{"formula": "Ca5Ga2Al", "sg": "Fmmm", "case": "neutral He interstitial, 32-atom cell", "xc": "r2SCAN-L", "mean density of states in a window of roughly ±0.4 eV centred on EF [states/eV per atom]": 0.758}
{"formula": "V12CuGe3", "sg": "Pmmm", "xc": "DFT-LDA", "mean density of states in a window of roughly ±0.4 eV centred on EF [states/eV per atom]": 1.311}